Within r2SCAN, MnCeNa₂S₄ (Imma, no. 74) is found to have a VB1–VB2 splitting in the spin channel of the VBM of 0.00 eV.
Within r2SCAN+U, AlFeTlF₆ (C2, no. 5) is found to have a VB1–VB2 splitting in the spin channel of the VBM of 2.14 eV and an energy separation between the spin-up and spin-down valence-band maxima of 1.69 eV.
Within r2SCAN+U+rVV10, FeTe₂O₅Br (P2₁/c, no. 14) is found to have a VB1–VB2 splitting in the spin channel of the VBM of 0.00 eV.
PuAgCsTe₃ (Cmcm, no. 63) was studied in r2SCAN+rVV10, where its VB1–VB2 splitting in the spin channel of the VBM equals 0.00 eV.
W₂FeLiO₈ (C2/c, no. 15) was studied in r2SCAN+U, where its VB1–VB2 splitting in the spin channel of the VBM equals 0.00 eV.
Nb₂Cr₂BaO₁₁ (C2, no. 5) was studied in r2SCAN+U, where its VB1–VB2 splitting in the spin channel of the VBM equals 0.00 eV.
NbRb₂Br₄Cl₂ (I4/mmm, no. 139) was studied in r2SCAN+rVV10, where its VB1–VB2 splitting in the spin channel of the VBM equals 1.53 eV.
Within r2SCAN, Cu₂UO₁₀As₂ (C2/m, no. 12) is found to have a VB1–VB2 splitting in the spin channel of the VBM of 0.00 eV.